DFT results

crystal, space group, system, theory, remark, result, experimental value
Lu6Rh8O21, "C2/c, #15", -, r²SCAN, -, cell volume per atom 11.7 Å³ per atom, -
ZrNiSb, "Pnma, #62", -, r²SCAN, -, magnetic moment per atom 0.00 μB per atom, -
YNi2 (10-11), "P6/mmm, #191", spin polarisation off, DFT-LDA, -, E_surf 1.56 J/m^2, -
B10O9N4 (100), "Amm2, #38", -, r²SCAN, -, E_surf 0.04 J/m^2, -
Ca7Cu8MgO16, "P-4m2, #115", -, HSE, -, cell volume per atom 11.7 Å³ per atom, -
niobium pentoxide, "C2, #5", -, r²SCAN, -, enthalpy of formation -2.88 eV atom⁻¹, "Nb2O5 (phase not stated): formation enthalpy -454 kcal/mol, or -2.81 eV/atom (298 K)"
La4V3SiO16, "C2, #5", -, r²SCAN+U, -, density 4.57 g/cm3; energy relative to the most stable decomposition products 60 meV atom⁻¹, -
MgZnAlO2(BO3), "Pbam, #55", (201) surface, GGA-PBEsol, may be polar, E_surf 1.25 J/m^2, -